First-principles data

- OH-terminated α-cristobalite SiO2(101) bearing 4.9 single Si–OH groups per square nanometer, C atom (in a molecule with no bond to the surface; bonded to 3 H and C) of intact adsorbed MeCHO, surface coverage 0.61 nm⁻²: r2SCAN ΔSCF on r2SCAN+rVV10 geometries (remark: its lab check passed, but had no case like this; at best metastable, as a reacted form is lower) core-level C 1s binding energy (from the vacuum level of the adsorbate-free surface, calibrated to one measured line) 291.45 eV
- bare Mo(110) slab, C atom (bonded to 3 H and C; one of 2 alike) of intact adsorbed Ru(EtCp)2, surface coverage 0.89 nm⁻²: PBEsol ΔSCF on r2SCAN+rVV10 geometries (remark: its lab check passed, but had no case like this; partly dissociated, with a bond stretched by over 18%) core-level C 1s binding energy (from the Fermi level, calibrated to one measured line) 284.60 eV
- Ir(111) with a quarter monolayer of O adsorbed at fcc hollows in a (2×2) pattern, C atom (in C4H10AlO; bonded to 3 H and C; C-C 1.52 Å) of reacted AlMe2(OiPr) (split into C4H10AlO (on Ir and O) and CH3 (on O)), surface coverage 0.98 nm⁻²: RPBE ΔSCF on r2SCAN+rVV10 geometries (remark: its lab check passed, but had no case like this; other products may be lower) core-level C 1s binding energy (from the Fermi level, calibrated to one measured line) 284.27 eV
- amorphous Al2O3 surface with F at an areal density of 7.2 atoms/nm², C atom (bonded to 2 C and N) of intact adsorbed aniline, surface coverage 0.90 nm⁻²: r2SCAN ΔSCF on r2SCAN+rVV10 geometries (remark: its lab check passed, but had no case like this; one small patch, and a learned potential made the glass; the surface is metastable, as it has a lower form; a bond of the surface opens) core-level C 1s binding energy (from the vacuum level of the adsorbate-free surface, calibrated to one measured line) 292.24 eV